Calculated properties

1. Zn-doped (21-31) twin boundary in hcp Ru, substituting for Ru, 3.21 solute atoms per nm²: PBEsol + Landauer transport (remark: the same calculation in r2SCAN missed its lab check on pure metals' clean boundaries; may not be converged) excess specific resistance relative to the clean boundary 0.111 fΩ m², AR 0.878 fΩ m², mean electron reflection probability 57.0 %, Landauer–Büttiker conductance per unit area 0.6486 ×10¹⁵ S/m²
2. Mn at the Σ3 (112)[1-10] symmetric tilt grain boundary in fcc Rh, substituting for Rh, 5.65 solute atoms per nm²: r2SCAN + Landauer transport (remark: this method missed its lab check on pure metals' clean boundaries; the solute hardly binds there; the solute's site lies off the boundary plane; what a magnetic solute adds depends strongly on the functional; may not be converged) excess specific resistance relative to the clean boundary 0.222 fΩ m², AR 0.589 fΩ m², mean electron reflection probability 57.7 %, Landauer–Büttiker conductance per unit area 0.9789 ×10¹⁵ S/m²
3. silver at a Σ7 (321)[-111] symmetrical tilt grain boundary in body-centered cubic molybdenum, substituting for Mo, 1.08 solute atoms per nm²: r2SCAN + Landauer transport (remark: this method missed its lab check on pure metals' clean boundaries; may not be converged) excess specific resistance relative to the clean boundary 0.060 fΩ m², AR 0.827 fΩ m², mean electron reflection probability 49.6 %, Landauer–Büttiker conductance per unit area 0.6004 ×10¹⁵ S/m²
4. substitutional Mo (Ni site) at the (011) twin boundary of NiSi in the MnP structure, 3.01 solute atoms per nm²: LAK + Landauer transport (remark: the same calculation in r2SCAN missed its lab check on pure metals' clean boundaries; may not be converged) excess specific resistance relative to the clean boundary 0.49 fΩ m², AR 2.38 fΩ m², mean electron reflection probability 57.1 %, Landauer–Büttiker conductance per unit area 0.2402 ×10¹⁵ S/m²